Within LAK on r2SCAN geometries, an O atom (bonded to 1 In, 1 Ga and 1 Zn; to 1 In, 1 Ga and 2 Zn without the defect; 3.64 Å from the defect) at interstitial H (charge -1; as a hydroxyl; nearest metals Ga at 2.6 Å, Zn at 2.6 Å, Zn at 2.7 Å, In at 3.0 Å and Ga at 3.2 Å) in InGaZnO4 in the amorphous phase (remark: such values missed their lab check; a learned potential made the glass; it may ionize in a larger cell; metals trap two of the electrons, and in HSE06 such forms are almost never as stable as charge +1; includes a lasting rearrangement of the glass) is found to have a quadrupole coupling C_Q of ¹⁷O of 4.50 MHz.